Calculated properties

diamond (C), substitutional S atom, charge -1, spin 1/2, about C2v symmetry, nucleus: C with 3 C at 1.52 to 1.53 Å and 1 S at 1.79 Å, 1.79 Å from the atom with the most spin, mean of 2 alike; HSE06 (remark: probably depends on the cell's size); carbon-13 contact hyperfine coupling: 165 MHz; anisotropic ¹³C HFC A_aniso (A∥ = A_iso + 2A_aniso): 7.89 MHz; Voronoi spin population of the atom: 0.088 electrons; s-orbital spin population in the atom's PAW sphere: 0.021 electrons; local p-channel spin population (PAW-sphere projection): 0.043 electrons
4H-SiC (P63mc), S on C's site next to vanadium (V, which isn't a vacancy) on Si's site, 4H polytype, charge +1, spin 1, on the quasi-cubic site of C and the quasi-cubic site of Si, about C3v symmetry, nucleus: C with 3 Si at 1.84 to 1.85 Å and 1 V at 1.98 Å, 1.98 Å from the atom with the most spin, mean of 3 alike; DD-PBE0 on HSE06 geometries; carbon-13 contact hyperfine coupling: -9.90 MHz; anisotropic ¹³C HFC A_aniso (A∥ = A_iso + 2A_aniso): 1.60 MHz; Voronoi spin population of the atom: 0.007 electrons
AlN (aluminum nitride), C dopant on a N site adjacent to a Mg dopant on an Al site, charge 0, spin 1, about Cs symmetry, nucleus: C with 3 Al at 1.95 to 2.03 Å and 1 Mg at 2.24 Å, part of the defect and with the most spin; PBEsol on HSE06 geometries (remark: the ground state is unsure); carbon-13 contact hyperfine coupling: 25.8 MHz; anisotropic ¹³C HFC A_aniso (A∥ = A_iso + 2A_aniso): -26.1 MHz; Voronoi spin population of the atom: 1.146 electrons
sinoite (Si2N2O), C dopant on a N site adjacent to a C dopant on a N site, charge -1, spin 1/2, about C1 symmetry, nucleus: C with 3 Si at 1.78 to 1.80 Å, part of the defect and with the most spin; PBEsol on HSE06 geometries; carbon-13 contact hyperfine coupling: 28.3 MHz; anisotropic ¹³C HFC A_aniso (A∥ = A_iso + 2A_aniso): 45.8 MHz; Voronoi spin population of the atom: 0.533 electrons
h-BN, C dopant on a N site adjacent to a Mg dopant on a B site, at the measured lattice, charge +1, spin 1/2, about Cs symmetry, nucleus: C with 2 B at 1.49 Å and 1 Mg at 2.10 Å, part of the defect, 2.69 Å from the atom with the most spin; PBEsol on HSE06 geometries; carbon-13 contact hyperfine coupling: 4.82 MHz; anisotropic ¹³C HFC A_aniso (A∥ = A_iso + 2A_aniso): -11.3 MHz; Voronoi spin population of the atom: -0.048 electrons